Simulation summary

With DFT (r2SCAN), we obtain for In$_6$Au$_{12}$Ag (space group P$\bar{1}$) a V/N of 20.0 Å³/atom.
With DFT (r2SCAN), we obtain for Pt5Cu (space group Cmmm) a V/N of 14.7 Å³/atom.
Calculations on C$_{14}$H$_{16}$O$_2$ (space group P$\bar{1}$) with r²SCAN+rVV10 yield a V/N of 7.9 Å³/atom.
With r²SCAN+rVV10, we obtain for Hg$_3$GeTe$_2$F$_6$ (space group C2/m) a V/N of 19.4 Å³/atom.
With r²SCAN+U, we obtain for Re$_2$NiBa$_4$O$_{12}$ (space group R$\bar{3}$m) a V/N of 13.7 Å³/atom.
Calculations on GaSc$_2$S (space group Cmcm) with DFT (r2SCAN) yield a V/N of 18.7 Å³/atom.
Calculations on MoErO$_4$Cl (space group C2/m) with DFT (r2SCAN) yield a V/N of 16.8 Å³/atom.
With DFT (r2SCAN), we obtain for Zn$_3$Ni$_2$Nb (space group P4/mmm) a V/N of 13.0 Å³/atom.
With r²SCAN+rVV10, we obtain for VBaTlS$_4$ (space group P2$_1$/m) a V/N of 27.2 Å³/atom.
With DFT (r2SCAN), we obtain for Zr6RhSe2 (space group P-62m) a V/N of 19.9 Å³/atom.
With r²SCAN+rVV10, we obtain for Ag$_2$RbCl$_3$ (space group Immm) a V/N of 25.7 Å³/atom.
With DFT (r2SCAN), we obtain for Cu$_2$Pd$_6$Cr (space group C2/m) a V/N of 14.1 Å³/atom.
With DFT (r2SCAN), we obtain for Rh$_4$FeCoS$_8$ (space group F$\bar{4}$3m) a V/N of 17.1 Å³/atom.
With r²SCAN+rVV10, we obtain for NaLiHgSe2 (space group C2/m) a V/N of 24.3 Å³/atom.
Calculations on TlAu$_2$Ba$_6$I$_3$ (space group C2/m) with r²SCAN+rVV10 yield a V/N of 42.0 Å³/atom.
With DFT (r2SCAN), we obtain for Hf$_4$N$_3$S (space group P6$_3$/mmc) a V/N of 12.9 Å³/atom.